Calculated properties

compound  space group  case  method  electron affinity [eV]
ordered Si$_{0.5}$Ge$_{0.5}$(100)  Ama2, no. 40  5.9 Å thick hydrogen-passivated film  DFT-PBEsol  3.32
Mg$_{2}$H$_{2}$O$_{3}$  P$\bar{3}$m1, no. 164  two-dimensional structure, number of layers: 1  PBE0@PBE  0.59